1. Au solute at the Σ13 (431)/[-111] symmetrical tilt grain boundary of bcc Mo, solute at the Mo site with the most free volume, 1 atom per 1.01 nm²: r2SCAN (remark: this method missed its lab check) E_seg relative to a substitutional site in bulk Mo (negative if bound) -0.79 eV